Calculated properties

## nitrided SiO2 on Si(001), Si dangling bond (backed by three Si, a model of the Pb1 centre) near the interface, z = 0.6 Å into Si, with z = 0 at interface 2
hybrid DFT (HSE06) results
remark: one site in one model; shallow levels aren't counted
most stable defect charge state with the Fermi energy at the top of the silicon valence band: 0.00 e
defect charge state with the Fermi level at the Si conduction band edge: -1 e